Calculated properties

Q: What does PBEsol on HSE06 geometries give for chromium incorporated on the gallium sublattice in zinc-blende gallium(III) arsenide (charge -1, spin 2, about Cs symmetry, nucleus: As with 3 Ga at 2.41 to 2.44 Å and 1 Cr at 2.48 Å, 2.48 Å from the atom with the most spin) (remark: the isotropic part lacks core polarization; in a test radical the isotropic part was over 25% off the all-electron value)?
A: The isotropic ⁷⁵As hyperfine coupling a is -31.8 MHz and the axial ⁷⁵As hyperfine coupling b (A∥ = a + 2b) is -6.84 MHz.